formula	symmetry	system	functional	remark	result
AsMg2N3	Cmc2_1	-	HSE06 with spin-orbit coupling where it matters, at 300 K	-	density of states effective mass for electrons mde with the HSE06 hybrid functional 0.29 m₀
Cu2HgSe3	R3m	-	r2SCAN+rVV10	-	calculated band-gap energy 0.0 eV
NiSi2Ta2	C2/m	(111) surface, spin-restricted	DFT (r2SCAN)	-	WF 4.7 eV
Zr2TiN2	C2/m	-	r2SCAN+rVV10	-	shear modulus 125 GPa; Young modulus 313 GPa
SrTh3As4	Pmmm	-	r2SCAN+rVV10	-	bulk elastic modulus 89 GPa
NaNdO8S2	P-1	(010) surface	the study of adsorption in HSE06 (starting from r2SCAN's structures)	-	E_ads of H2O (HSE06) -0.88 eV; E_ads of NH3 (HSE06) -0.97 eV; E_ads(H2O) − E_ads(NH3) (HSE06) 0.08 eV
MgRu2Sc3	P4/mmm	-	DFT (r2SCAN)	-	elongation of the equilibrium crystal shape 1; particle flatness (Wulff model) 1.8; dominant facet family's share of the equilibrium crystal shape (ECS) area 45 %; weighted surface energy γ̄ (Wulff shape) 1.293 J/m²; formation energy of a 5 nm nanoparticle -0.278 eV/atom; sphericity of the Wulff shape 0.86
Pt2Mo-type VNi2	Immm	-	DFT (r2SCAN)	55% if the elements aren't told apart	dominant facet family's share of the equilibrium crystal shape (ECS) area 34 %
SrRh4As2	P42/mnm	-	DFT (r2SCAN)	-	volume 17 A^3/atom
As3Ge2SbZn2	C2	-	r2SCAN+rVV10	-	volume 24 A^3/atom
ScCoSi	P4/nmm	-	DFT (r2SCAN)	the magnetic order is undecided	largest local moment 0.21 μ_B; spontaneous magnetization 0.00 T; absolute value of the spin polarization at EF 0.00 %; energy change from FM to the most stable non-FM ordering 0.0 meV per magnetic atom
InK2Pt	P4/nmm	-	DFT (r2SCAN)	-	net magnetization 0.0 μB per atom